Computed values

At the rev-vdW-DF2 level, the elementary step CH3CH2OH* + F* ⟶ CH3CH2O* + HF* on F-precovered Ru(0001) at 11.8 F per nm² (cell cross-section 1.02 nm^2) shows a dTS(O-H), breaking bond of 1.71 Å, a forming H-F bond distance at the TS of 0.96 Å, an abs(ν_imag) at the TS, rigid slab of 44 1/cm, a net Bader charge of the adsorbate at the transition state of -0.24 e and a zero-point energy contribution to the forward activation barrier of -0.06 eV.